First-principles data

[r2SCAN] amorphous 1:3:6 indium-gallium-zinc oxide, O atom (bonded to 2 In and 1 Zn; 3.04 Å from the defect) at an O vacancy with one H 4.0 Å away (charge -1; as H on metal; the missing O was bonded to 2 Ga and 2 Zn; the metals nearest to the vacant site are Ga at 1.3 Å, Zn at 1.8 Å, Zn at 2.0 Å, Zn at 3.1 Å and Ga at 3.6 Å) (remark: such values missed their lab check; a learned potential made the glass; metals trap two of the electrons, and in HSE06 such forms are almost never as stable as charge +1; includes a lasting rearrangement of the glass): quadrupole coupling C_Q of ¹⁷O = -4.17 MHz, field-gradient asymmetry η = 0.69
[r2SCAN] amorphous 1:1:2 indium-gallium-zinc oxide, O atom (bonded to 2 Ga; 3.14 Å from the defect) at an O vacancy holding one H (charge +1; as H on metal; the missing O was bonded to 1 In and 2 Zn; nearest metals Zn at 1.9 Å, Zn at 1.9 Å, In at 2.8 Å, Ga at 3.2 Å and Ga at 3.4 Å) (remark: such values missed their lab check; a learned potential made the glass; the sign means little, as η is near 1): quadrupole coupling C_Q of ¹⁷O = 4.63 MHz, field-gradient asymmetry η = 0.91
[LAK on r2SCAN geometries] amorphous In-Ga oxide (In:Ga = 1:5), O atom (bonded to 3 In and 1 Ga; 3.08 Å from the defect) at interstitial H (charge -1; as H on metal; nearest metals Ga at 1.6 Å, Ga at 1.9 Å, Ga at 2.6 Å, Ga at 2.9 Å and Ga at 3.0 Å) (remark: such values missed their lab check; a learned potential made the glass; usually not the lowest form at this charge): quadrupole coupling C_Q of ¹⁷O = -2.89 MHz
[LAK on r2SCAN geometries] amorphous 5:1:6 indium-gallium-zinc oxide, O atom (bonded to 1 In, 1 Ga and 1 Zn; 3.69 Å from the defect) at interstitial H (charge -1; as H on metal; nearest metals Zn at 1.6 Å, Zn at 1.7 Å, In at 3.1 Å, In at 3.4 Å and Zn at 3.4 Å) (remark: such values missed their lab check; a learned potential made the glass; usually not the lowest form at this charge; includes a lasting rearrangement of the glass): quadrupole coupling C_Q of ¹⁷O = 3.91 MHz
[r2SCAN] amorphous Ga-Zn oxide (Ga:Zn = 5:1), O atom (bonded to 3 Ga at 1.87 to 1.94 Å), defect-free, quenched sample 8 (remark: such values missed their lab check; a learned potential made the glass): quadrupole coupling C_Q of ¹⁷O = 7.09 MHz, field-gradient asymmetry η = 0.13
[HSE06 on r2SCAN geometries] amorphous In-Ga-Zn oxide (In:Ga:Zn = 1:4:1), O atom (bonded to 2 Ga and 1 Zn; 3.00 Å from the defect) (the lower in coupling of 2 such) at an O vacancy holding one H (charge +1; as H on metal; the missing O was bonded to 1 In, 2 Ga and 1 Zn; nearest metals Ga at 1.8 Å, In at 2.3 Å, Ga at 2.8 Å, Zn at 2.9 Å and Zn at 3.2 Å) (remark: such values missed their lab check; a learned potential made the glass): quadrupole coupling C_Q of ¹⁷O = 5.14 MHz
[HSE06 on r2SCAN geometries] amorphous Ga-Zn oxide (Ga:Zn = 1:1), O atom (bonded to 2 Ga and 1 Zn; 3.97 Å from the defect) at an O vacancy holding one H (charge -1; as H on metal; the missing O was bonded to 2 Ga and 1 Zn; nearest metals Ga at 1.2 Å, Ga at 1.8 Å, Zn at 2.1 Å, Ga at 3.4 Å and Ga at 3.7 Å) (remark: such values missed their lab check; a learned potential made the glass; metals trap two of the electrons): quadrupole coupling C_Q of ¹⁷O = 5.88 MHz
[LAK on r2SCAN geometries] amorphous In-Ga oxide (In:Ga = 2:1), O atom (bonded to 2 In and 2 Ga; 2.78 Å from the defect) at interstitial H (charge +1; as a hydroxyl; nearest metals In at 2.5 Å, Ga at 2.6 Å, In at 2.6 Å, Ga at 2.8 Å and In at 2.8 Å) (remark: such values missed their lab check; a learned potential made the glass): quadrupole coupling C_Q of ¹⁷O = 2.99 MHz
[r2SCAN] a-In-Zn-O (cation ratio In:Zn = 2:1), O atom (bonded to 4 In at 2.05 to 2.23 Å), undefected host, quenched structure no. 8 (remark: such values missed their lab check; a learned potential made the glass; the sign means little, as η is near 1): quadrupole coupling C_Q of ¹⁷O = 1.85 MHz, field-gradient asymmetry η = 0.94
[LAK on r2SCAN geometries] amorphous In-Ga-Zn oxide (In:Ga:Zn = 2:1:3), O atom (bonded to 4 Zn; 2.64 Å from the defect) at interstitial H (charge -1; as H on metal; nearest metals Zn at 1.7 Å, Zn at 1.8 Å, Zn at 1.9 Å, Ga at 3.5 Å and In at 3.5 Å) (remark: such values missed their lab check; a learned potential made the glass; usually not the lowest form at this charge; includes a lasting rearrangement of the glass): quadrupole coupling C_Q of ¹⁷O = 2.04 MHz
[r2SCAN] a-In-Zn-O (cation ratio In:Zn = 1:2), O atom (bonded to 2 In and 1 Zn; 2.79 Å from the defect) at an O vacancy (charge 0; the missing O was bonded to 2 In and 1 Zn; nearest metals In at 1.6 Å, Zn at 1.6 Å, In at 2.1 Å, Zn at 2.9 Å and Zn at 3.2 Å) (remark: such values missed their lab check; a learned potential made the glass): quadrupole coupling C_Q of ¹⁷O = 4.31 MHz, field-gradient asymmetry η = 0.66
[r2SCAN] a-In-Ga-O (cation ratio In:Ga = 3:1), O atom (bonded to 3 In and 1 Ga at 1.89 to 2.41 Å), undefected host, quenched structure no. 8 (remark: such values missed their lab check; a learned potential made the glass): quadrupole coupling C_Q of ¹⁷O = -2.35 MHz, field-gradient asymmetry η = 0.50